DFT results

AlB2-type ErSi₂, +2% uniaxial strain along [0001]; GGA-PBEsol; mean transverse strain ε_trans: -0.223 %
lanthanum lutetium aluminum oxide LaLuAl₂O₆ [R32], +2.4% biaxial strain in the (0001) plane, other dimensions held; MACE-MPA-0 (machine-learned potential); strain energy: 18.35 meV/atom; half-trace of the in-plane stress tensor (compression negative): 10.98 GPa
Pd14Ni6Bi6Sb [R-3]; GGA-PBE; magnetization M: 0.0 μB per atom
HfZr2Ti2O10 [R-3m]; GGA-PBE; formation enthalpy: -3.1 eV/atom
W2MoGeSi5 [I4mm]; GGA-PBE; formation enthalpy: -0.3 eV/atom
HCoSe2 [Cmcm]; rSCAN; electronic density of states near the Fermi level (within about 0.2 eV): 0.292 states/eV per atom
nickel germanide Ni₂Ge [P6₃/mmc], +2% uniaxial strain along [0001]; GGA-PBEsol; unit-cell parameter a: 3.959 angstrom; c lattice constant: 5.117 angstrom; mass per unit volume: 9.085 g/cm3; ⟨dNN⟩: 2.377 angstrom; d_min(Ni–first shell): 2.286 angstrom; first-shell Ni bond distance (max.): 2.619 angstrom; vs lab value: unstrained Ni2Ge (NiAs type, P63/mmc): a = 3.96 Å
magnesium cadmium mercury selenide MgCdHgSe₃ [P3m1]; r2SCAN+SOC; hole effective mass (harmonic mean over directions): 0.168 m0